First-principles data

Task: estimate the PBE result for a neutral vacancy on the phosphorus sublattice in antifluorite dirhodium phosphide (supercell of 24 atoms).
Answer: mean outward shift of the defect site's first shell of neighbours 0.027 Å and largest shift of a host atom 0.027 Å